{"formula": "K₂IBr", "sg": "P4/mmm, No. 123", "xc": "LDA", "electron effective mass [electron masses]": 0.31}
{"formula": "AgAuNi₂O₄", "sg": "P6₃/mmc, No. 194", "xc": "PBE+U", "largest spin moment on one atom [μB]": 1.570}
{"formula": "Mn₆IrFeN₂", "sg": "Fm3̄m, No. 225", "case": "(001) biaxial strain, ε = -2.4%", "xc": "PBE", "computed band gap [eV]": 0.00}
{"formula": "ZnMnTe₂", "sg": "Pmmm, No. 47", "case": "at the lattice parameters of CdMnTe₂", "xc": "LAK", "density of states within about 0.4 eV of the Fermi level [states/eV per atom]": 0.208, "largest spin moment on one atom [μB]": 4.311}